Simulation summary

With PET-MAD-S 1.6 (machine-learned potential), we obtain for the Ca-Au-Ag compound Ca2Au2Ag3 (C2/m, No. 12) a lowest zone-center optical phonon frequency (negative if imaginary) of 53.62 cm-1.
With DFT (PBEsol), we obtain for ZnSiBiSb (I212121) a lowest zone-center optical phonon frequency (negative if imaginary) of 40.78 cm-1.
Calculations on FeNi4In5 (P4/mmm) with SevenNet-l3i5 (machine-learned potential) yield a lowest zone-center optical phonon frequency (negative if imaginary) of 39.73 cm-1.
With MACE-MPA-0 (machine-learned potential), we obtain for PdAu5In2 (Pmm2) a lowest zone-center optical phonon frequency (negative if imaginary) of 34.77 cm-1.